First-principles data

Calculations on MgCd2Se3 in Imm2 with r2SCAN+rVV10 yield a lattice thermal conductivity along a at 300 K by the Boltzmann equation in r2SCAN of 5.64 W/(m K), a lattice thermal conductivity along b at 300 K by the Boltzmann equation in r2SCAN of 4.18 W/(m K), a lattice thermal conductivity along c at 300 K by the Boltzmann equation in r2SCAN of 4.99 W/(m K), a free path beyond which half of the heat is carried at 300 K by the Boltzmann equation in r2SCAN of 120.2 nm, a mean lattice thermal conductivity with one isotope of each element at 300 K by the Boltzmann equation in r2SCAN of 5.03 W/(m K) and a share of the heat-carrying phonons' scattering that is by four-phonon collisions at 300 K by the Boltzmann equation in r2SCAN of 21.2 %.

With r2SCAN+rVV10, we obtain for tetragonal Ag2MgSnTe4 in I-42m a lattice thermal conductivity along a at 300 K by the Boltzmann equation in r2SCAN of 1.07 W/(m K), a lattice thermal conductivity along b at 300 K by the Boltzmann equation in r2SCAN of 1.07 W/(m K), a lattice thermal conductivity along c at 300 K by the Boltzmann equation in r2SCAN of 0.84 W/(m K), a free path beyond which half of the heat is carried at 300 K by the Boltzmann equation in r2SCAN of 23.5 nm, a mean lattice thermal conductivity with one isotope of each element at 300 K by the Boltzmann equation in r2SCAN of 1.00 W/(m K) and a share of the heat-carrying phonons' scattering that is by four-phonon collisions at 300 K by the Boltzmann equation in r2SCAN of 32.3 %.

Calculations on monoclinic Ba2GaGeP in P21/m with r²SCAN yield a lattice thermal conductivity along a at 300 K by the Boltzmann equation in r2SCAN of 1.16 W/(m K), a lattice thermal conductivity along b at 300 K by the Boltzmann equation in r2SCAN of 3.38 W/(m K), a lattice thermal conductivity along c at 300 K by the Boltzmann equation in r2SCAN of 1.28 W/(m K), a free path beyond which half of the heat is carried at 300 K by the Boltzmann equation in r2SCAN of 21.6 nm, a mean lattice thermal conductivity with one isotope of each element at 300 K by the Boltzmann equation in r2SCAN of 1.98 W/(m K) and a share of the heat-carrying phonons' scattering that is by four-phonon collisions at 300 K by the Boltzmann equation in r2SCAN of 11.3 %.

Calculations on orthorhombic GeTe in Pnma with r2SCAN+D4 yield a lattice thermal conductivity along a at 300 K by the Boltzmann equation in r2SCAN of 0.87 W/(m K), a lattice thermal conductivity along b at 300 K by the Boltzmann equation in r2SCAN of 5.97 W/(m K), a lattice thermal conductivity along c at 300 K by the Boltzmann equation in r2SCAN of 2.20 W/(m K), a share of the heat-carrying phonons' scattering that is by four-phonon collisions at 300 K by the Boltzmann equation in r2SCAN of 20.0 %, a free path beyond which half of the heat is carried at 300 K by the Boltzmann equation in r2SCAN of 20.4 nm and a mean lattice thermal conductivity with one isotope of each element at 300 K by the Boltzmann equation in r2SCAN of 3.14 W/(m K). When GeTe (R3m) is measured, the thermal conductivity is 3 W/(m K) (300 K, lattice part). When GeTe (rhombohedral, R3m) is measured, the thermal conductivity is 3.37 W/(m K) (polycrystal, 7.8e+20 carriers per cm³, 298 K, lattice part).

With r²SCAN, we obtain for rhombohedral Sr4HfO6 in R-3c a lattice thermal conductivity along a at 300 K by the Boltzmann equation in r2SCAN of 2.53 W/(m K), a lattice thermal conductivity along b at 300 K by the Boltzmann equation in r2SCAN of 2.53 W/(m K), a lattice thermal conductivity along c at 300 K by the Boltzmann equation in r2SCAN of 3.76 W/(m K), a free path beyond which half of the heat is carried at 300 K by the Boltzmann equation in r2SCAN of 20.2 nm, a mean lattice thermal conductivity with one isotope of each element at 300 K by the Boltzmann equation in r2SCAN of 2.95 W/(m K) and a share of the heat-carrying phonons' scattering that is by four-phonon collisions at 300 K by the Boltzmann equation in r2SCAN of 8.4 %.

With r2SCAN+rVV10, we obtain for CdZnSb2 in P212121 a lattice thermal conductivity along a at 300 K by the Boltzmann equation in r2SCAN of 0.96 W/(m K), a lattice thermal conductivity along b at 300 K by the Boltzmann equation in r2SCAN of 1.15 W/(m K), a lattice thermal conductivity along c at 300 K by the Boltzmann equation in r2SCAN of 1.21 W/(m K), a free path beyond which half of the heat is carried at 300 K by the Boltzmann equation in r2SCAN of 74.6 nm, a mean lattice thermal conductivity with one isotope of each element at 300 K by the Boltzmann equation in r2SCAN of 1.11 W/(m K) and a share of the heat-carrying phonons' scattering that is by four-phonon collisions at 300 K by the Boltzmann equation in r2SCAN of 11.5 %.

With r²SCAN, we obtain for cubic BiPtS in P213 (remark: without scattering by electrons; metallic, and in good metals electrons carry most of the heat; the lattice part leaves out scattering by electrons, so may be too high) a lattice thermal conductivity along a at 300 K by the Boltzmann equation in r2SCAN of 2.16 W/(m K), a lattice thermal conductivity along b at 300 K by the Boltzmann equation in r2SCAN of 2.16 W/(m K), a lattice thermal conductivity along c at 300 K by the Boltzmann equation in r2SCAN of 2.16 W/(m K), a mean lattice thermal conductivity with one isotope of each element at 300 K by the Boltzmann equation in r2SCAN of 2.17 W/(m K) and a lattice thermal conductivity in its best direction at 300 K by the Boltzmann equation in r2SCAN of 2.16 W/(m K).

Calculations on tetragonal MgCdZn2S4 in I-42m with r2SCAN+rVV10 yield a lattice thermal conductivity along a at 300 K by the Boltzmann equation in r2SCAN of 11.32 W/(m K), a lattice thermal conductivity along b at 300 K by the Boltzmann equation in r2SCAN of 11.32 W/(m K), a lattice thermal conductivity along c at 300 K by the Boltzmann equation in r2SCAN of 9.66 W/(m K), a free path beyond which half of the heat is carried at 300 K by the Boltzmann equation in r2SCAN of 188.7 nm, a mean lattice thermal conductivity with one isotope of each element at 300 K by the Boltzmann equation in r2SCAN of 11.21 W/(m K) and a share of the heat-carrying phonons' scattering that is by four-phonon collisions at 300 K by the Boltzmann equation in r2SCAN of 14.7 %.